Calculated properties

Ba2CaB2SeS5 in Cm was studied in SevenNet-l3i5+D3(BJ) (machine-learned potential), where its incompressibility equals 42 GPa.

Within MACE-MPA-0 (machine-learned potential), Al2 La1 Pt2 in P4/mmm is found to have an incompressibility of 114 GPa.

Within HSEsol, Cu2 La1 Mg1 P2 in P-3m1 is found to have an incompressibility of 95 GPa.

IrRh2Al4 in Cmmm was studied in PBEsol, where its incompressibility equals 182 GPa.